Simulation summary

## the gas-phase reaction TaO(OH)3 → TaO(OH)2 + OH
CCSD(T)//PBE0-D3(BJ) results
remark: not checked against measurements
bond dissociation enthalpy at 298 K: 529.6 kJ/mol

## gas-phase reaction AlEt2Cl → AlEtCl + Et
r2SCAN-D4//PBE0-D3(BJ) results
remark: not checked against measurements
bond dissociation enthalpy at 298 K: 290.5 kJ/mol

## gas-phase reaction MoBr5 → MoBr4 + Br
CCSD(T)//PBE0-D3(BJ) results
bond dissociation enthalpy at 298 K: 121.8 kJ/mol

## gas-phase reaction CFCl3 → CCl3 + F
ωB97M-V//PBE0-D3(BJ) results
bond dissociation enthalpy at 298 K: 441.9 kJ/mol
Gibbs energy of reaction at 298 K and 1 bar: 397 kJ/mol
Gibbs energy of reaction at 500 K and 1 bar: 366 kJ/mol
Gibbs energy of reaction at 700 K and 1 bar: 335 kJ/mol

## the gas-phase reaction Zr(NMe2)3(OEt) → Zr(NMe2)2(OEt) + NMe2
ωB97M(2)//PBE0-D3(BJ) results
remark: not checked against measurements
bond dissociation enthalpy at 298 K: 368.3 kJ/mol

## gas-phase reaction Co(CO)2(NO)(CNMe) → Co(CO)(NO)(CNMe) + CO, CNMe: methyl isocyanide
r2SCAN-D4//PBE0-D3(BJ) results
remark: this method missed its lab check; the functionals disagree widely; the program warned about an electronic state
bond dissociation enthalpy at 298 K: 189.0 kJ/mol

## gas-phase reaction Li(Me-amd) → Li + Me-amd, Me-amd: N,N'-dimethylacetamidinato
ωB97M(2)//PBE0-D3(BJ) results
remark: not checked against measurements
bond dissociation enthalpy at 298 K: 366.9 kJ/mol

## gas-phase reaction Mo(PF3)3 → Mo(PF3)2 + PF3
PBE0-D3(BJ) results
remark: this method missed its lab check; a ground state's spin is unsure
bond dissociation enthalpy at 298 K: 264.3 kJ/mol
reaction entropy at 298 K and 1 bar: 211 J/(mol K)

## the gas-phase reaction BiMe2(NCO) → BiMe2 + NCO
CCSD(T)//PBE0-D3(BJ) results
remark: not checked against measurements
bond dissociation enthalpy at 298 K: 309.9 kJ/mol

## gas-phase reaction ClF3 → ClF2 + F
CCSD(T)//PBE0-D3(BJ) results
remark: not checked against measurements
bond dissociation enthalpy at 298 K: 190.1 kJ/mol

## the gas-phase reaction SnCl2(py) → SnCl2 + pyridine, py: pyridine
r2SCAN-D4//PBE0-D3(BJ) results
remark: not checked against measurements
bond dissociation enthalpy at 298 K: 99.5 kJ/mol

## gas-phase reaction Ga(GeH3)Cl2 → GaCl2 + GeH3
ωB97M(2)//PBE0-D3(BJ) results
remark: not checked against measurements
bond dissociation enthalpy at 298 K: 280.0 kJ/mol

## gas-phase reaction WO2F2 → WO2F + F
r2SCAN-D4//PBE0-D3(BJ) results
bond dissociation enthalpy at 298 K: 593.1 kJ/mol

## gas-phase reaction ZnMeCl → ZnCl + Me
r2SCAN-D4//PBE0-D3(BJ) results
remark: the same calculation in ωB97M-V missed its lab check
bond dissociation enthalpy at 298 K: 295.5 kJ/mol

## gas-phase reaction RuF5 → RuF4 + F
r2SCAN-D4//PBE0-D3(BJ) results
remark: not checked against measurements
bond dissociation enthalpy at 298 K: 296.4 kJ/mol

## gas-phase reaction BiH2Et → BiH2 + Et
ωB97M-V//PBE0-D3(BJ) results
remark: not checked against measurements
bond dissociation enthalpy at 298 K: 188.5 kJ/mol
Gibbs energy of reaction at 298 K and 1 bar: 137 kJ/mol
Gibbs energy of reaction at 500 K and 1 bar: 101 kJ/mol
Gibbs energy of reaction at 700 K and 1 bar: 67 kJ/mol

## gas-phase reaction Ru(CO)4(thf) → Ru(CO)4 + THF, thf: tetrahydrofuran
ωB97M(2)//PBE0-D3(BJ) results
remark: this method missed its lab check
bond dissociation enthalpy at 298 K: 68.6 kJ/mol

## gas-phase reaction Ti(SiH3)(NMe2)3 → Ti(SiH3)(NMe2)2 + NMe2
r2SCAN-D4//PBE0-D3(BJ) results
remark: not checked against measurements
bond dissociation enthalpy at 298 K: 349.1 kJ/mol

## gas-phase reaction WF5(NHMe) → WF5 + NHMe
CCSD(T)//PBE0-D3(BJ) results
remark: not checked against measurements
bond dissociation enthalpy at 298 K: 328.3 kJ/mol

## the gas-phase reaction MgClBr → MgCl + Br
r2SCAN-D4//PBE0-D3(BJ) results
remark: not checked against measurements
bond dissociation enthalpy at 298 K: 396.4 kJ/mol

## gas-phase reaction Al(mmp)3 → Al(mmp)2 + mmp, mmp: 1-methoxy-2-methyl-2-propoxo
ωB97M-V//PBE0-D3(BJ) results
remark: not checked against measurements
bond dissociation enthalpy at 298 K: 538.1 kJ/mol
Gibbs energy of reaction at 298 K and 1 bar: 473 kJ/mol
Gibbs energy of reaction at 500 K and 1 bar: 427 kJ/mol
Gibbs energy of reaction at 700 K and 1 bar: 380 kJ/mol

## gas-phase reaction LiMe → Li + Me
ωB97M-V//PBE0-D3(BJ) results
remark: not checked against measurements
bond dissociation enthalpy at 298 K: 210.8 kJ/mol
Gibbs energy of reaction at 298 K and 1 bar: 179 kJ/mol
Gibbs energy of reaction at 500 K and 1 bar: 157 kJ/mol
Gibbs energy of reaction at 700 K and 1 bar: 135 kJ/mol

## the gas-phase reaction MoCl5(OMe2) → MoCl5 + Me2O
ωB97M-V//PBE0-D3(BJ) results
remark: this method missed its lab check
bond dissociation enthalpy at 298 K: 63.6 kJ/mol
Gibbs energy of reaction at 298 K and 1 bar: 18 kJ/mol
Gibbs energy of reaction at 500 K and 1 bar: -13 kJ/mol
Gibbs energy of reaction at 700 K and 1 bar: -44 kJ/mol

## gas-phase reaction Si(NiPr2)(OMe)3 → Si(OMe)3 + NiPr2
CCSD(T)//PBE0-D3(BJ) results
remark: not checked against measurements
bond dissociation enthalpy at 298 K: 425.9 kJ/mol

## gas-phase reaction PMe2(NEt2) → PMe2 + NEt2
r2SCAN-D4//PBE0-D3(BJ) results
remark: not checked against measurements
bond dissociation enthalpy at 298 K: 252.5 kJ/mol

## gas-phase reaction BH2(vinyl) → BH2 + vinyl
CCSD(T)//PBE0-D3(BJ) results
remark: not checked against measurements
bond dissociation enthalpy at 298 K: 485.5 kJ/mol

## the gas-phase reaction TaCl4(acac) → TaCl3(acac) + Cl, acac: acetylacetonato
PBE0-D3(BJ) results
bond dissociation enthalpy at 298 K: 355.1 kJ/mol
reaction entropy at 298 K and 1 bar: 139 J/(mol K)

## gas-phase reaction Zr(CF3)(NMe2)3 → Zr(NMe2)3 + CF3
r2SCAN-D4//PBE0-D3(BJ) results
remark: not checked against measurements
bond dissociation enthalpy at 298 K: 314.6 kJ/mol

## the gas-phase reaction LaCl3(py) → LaCl3 + pyridine, py: pyridine
PBE0-D3(BJ) results
remark: not checked against measurements
bond dissociation enthalpy at 298 K: 128.6 kJ/mol
reaction entropy at 298 K and 1 bar: 153 J/(mol K)

## the gas-phase reaction ZnMe2(py) → ZnMe2 + pyridine, py: pyridine
PBE0-D3(BJ) results
remark: not checked against measurements
bond dissociation enthalpy at 298 K: 37.4 kJ/mol
reaction entropy at 298 K and 1 bar: 148 J/(mol K)

## the gas-phase reaction InMe2(NHEt) → InMe2 + NHEt
r2SCAN-D4//PBE0-D3(BJ) results
remark: not checked against measurements
bond dissociation enthalpy at 298 K: 264.8 kJ/mol

## gas-phase reaction GeMe3(CF3) → GeMe3 + CF3
PBE0-D3(BJ) results
bond dissociation enthalpy at 298 K: 326.1 kJ/mol
reaction entropy at 298 K and 1 bar: 183 J/(mol K)